Calculated properties

With PET-OMAD-S (machine-learned potential), we obtain for Pb₃RbCs₂I₉ (No. 164) a minimum optical phonon frequency ω_min at the Γ point (imaginary modes negative) of -26.62 cm^-1.
With vdW-DF-C09, we obtain for Sr₂NaSiI (No. 99) (+4.5% [100]/[001] shear strain) a minimum optical phonon frequency ω_min at the Γ point (imaginary modes negative) of 41.99 cm^-1.
With PW91, we obtain for CuAu-ordered GaSb₀.₅As₀.₅ (+2.25% (100) biaxial strain) a minimum optical phonon frequency ω_min at the Γ point (imaginary modes negative) of 61.74 cm^-1.
Calculations on ordered InP₀.₅As₀.₅ (No. 115) (+1.6% (110) biaxial strain) with DFT-LDA yield a minimum optical phonon frequency ω_min at the Γ point (imaginary modes negative) of 57.38 cm^-1.